Calculated properties

* LaLuAl2O6 (I-42m, no. 121): PBE volumetric mass density 7.221 g/cm3, average nearest-neighbor distance 2.007 Å, a 5.305 Å, c 7.581 Å, mean interatomic distance between lanthanum and its 12 nearest neighbouring atoms 2.679 Å, mean interatomic distance between lutetium and its 12 nearest neighbouring atoms 2.667 Å
* In6Se5S (Cm, no. 8), 2D form, 2L: HSE06@PBE (remark: doubtful) ionization energy 6.13 eV